Calculated properties

1. CaCu₄Mn₂O₈ [I4/mmm, No. 139]: r2SCAN+U E(trial's own order) − E(lowest order found, collinear or not) 0.0 meV per magnetic atom, stabilisation energy of non-collinear magnetic order at fixed crystal structure 0.0 meV per magnetic atom, noncollinear stabilization energy relative to the most stable collinear configuration 0.0 meV per magnetic atom, energy gain of noncoplanar order over the lowest coplanar or collinear state 0.0 meV per magnetic atom, stabilization energy of the lowest collinear or noncollinear state relative to the ferromagnet 78 meV per magnetic atom, magnetization allowing for noncollinear spins 0.23 T